Computed values

When ReGa2 (space group P63/mmc) is calculated with DFT-PBEsol, the density of states within about 0.2 eV of the Fermi energy is 0.370 states/eV per atom.